First-principles data

BBaPRu2 (space group #107) | DFT-PBEsol (remark: without LO-TO splitting) | top optical phonon 548 cm-1
Co2RuV (space group #123) | BEEF-vdW | elastic constant C13 181.2 GPa | elastic constant C33 371.3 GPa | elastic constant C44 183.5 GPa | Poisson's ratio (Hill average) 0.272 | longitudinal speed of sound in a polycrystal 6.718 km/s | transverse speed of sound in a polycrystal 3.760 km/s
CsHRb2Te (space group #123) | DFT-PBEsol (remark: without LO-TO splitting) | top optical phonon 695 cm-1
ordered LuAl0.5Ga0.5WO6 (space group #147) | DFT-PBEsol | static permittivity 15.5